Simulation summary

We ran HSE06 hybrid DFT on In2V2O7 (space group Fd-3m) and found that its computed energy gap is 1.94 eV.